Simulation summary

CH3OH on the (0001) surface of ruthenium precovered with 5.9 C2H5 species per nm², 1.02 nm² surface supercell / rev-vdW-DF2 (remark: this method missed its lab check on clean surfaces; it binds differently on the clean surface) / change in adsorption energy from the clean surface (positive if weaker): 0.44 eV
CH3CH2O on the (110) surface of molybdenum precovered with 2.9 (CH3)3CN species per nm², 1.75 nm² surface supercell / RPBE//rev-vdW-DF2 (remark: the same calculation in rev-vdW-DF2 missed its lab check on clean surfaces; the clean surface's cell may differ in width) / change in adsorption energy from the clean surface (positive if weaker): 1.04 eV
SiH3SiH2 adsorbed on Si-terminated tetragonal MoSi2(112) precovered with 3.6 (Cp) per nm², 1.65 nm² cell / r²SCAN+rVV10//rev-vdW-DF2 (remark: the same calculation in rev-vdW-DF2 missed its lab check on clean surfaces; the search may have missed a lower arrangement of the layer; the clean surface's cell may differ in width) / change in adsorption energy from the clean surface (positive if weaker): 1.04 eV
CHOH on Rh(111) + 2.5 Me-amd/nm² precoverage, 1.57 nm² cell, Me-amd: N,N'-dimethylacetamidinate / rev-vdW-DF2 (remark: this method missed its lab check on clean surfaces; the clean surface's cell may differ in width) / change in adsorption energy from the clean surface (positive if weaker): -0.09 eV